We ran HSE06 ΔSCF on r2SCAN+rVV10 geometries on a surface O atom (bonded to 2 Ga, and to Si of the adsorbate; 0.2 Å below the adsorbate-free surface's top heavy atom) beside intact adsorbed Si(OEt)4 on clean a-InGaZnO4 slab (at a coverage of 0.86/nm²) (remark: its lab check passed, but had no case like this; one small patch, and a learned potential made the glass; at best metastable, as a reacted form is lower) and found that its core-level O 1s binding energy (from the vacuum level of the adsorbate-free surface, calibrated to one measured line) is 537.06 eV and its core-level O 1s binding-energy shift (relative to the substrate's own line) is 1.02 eV.

When a surface O atom (bonded to H and Si, and to Ga of the adsorbate; donating an H bond to O; 0.1 Å below the adsorbate-free surface's top heavy atom) beside the adsorbed product of the step Ga-O-H* + Hf(NMe2)4 → Ga-O-Hf(NMe2)3* + HNMe2 (earlier: GaMe3 binds at O-H and loses Me as CH4, then H2O replaces the grafted group's Me with OH, releasing CH4 (twice)) on α-cristobalite SiO2(101) with 4.9 single silanols per nm² (coverage 0.61 per nm²) is calculated with PBEsol ΔSCF on r2SCAN+rVV10 geometries (remark: its lab check passed, but had no case like this; the product may have lower forms), the core-level O 1s binding energy (from the vacuum level of the adsorbate-free surface, calibrated to one measured line) is 539.47 eV and the core-level O 1s binding-energy shift (relative to the substrate's own line) is 1.53 eV.